| compound | symmetry | theory | remark | result |
|---|---|---|---|---|
| W₂InCuO₈ | C2/c, No. 15 | r2SCAN meta-GGA | - | elastic shear modulus 53 GPa; modulus of elasticity in tension 140 GPa |
| In₄Pt₄K₃(110) surface | I-43m, No. 217 | r2SCAN meta-GGA | perhaps lowered by a distortion | surface formation energy 0.6 J/m^2 |
| SrPt5 | P6/mmm | r2SCAN meta-GGA | - | formation enthalpy -0.6 eV/atom |
| Au₄Mg₆Ac | P-6m2, No. 187 | r2SCAN meta-GGA | - | elastic shear modulus 24 GPa; modulus of elasticity in tension 65 GPa |